{"compound": "a layer of atomic F on the Cu(100) surface", "system": "10.2 F atoms/nm²", "method": "r2SCAN+rVV10 on rescaled rev-vdW-DF2 geometries", "remark": "the same calculation in rev-vdW-DF2 missed its lab check on pure metals", "per-F average adsorption energy relative to gaseous HF minus one-half gaseous H2, negative if exothermic [eV]": -0.47}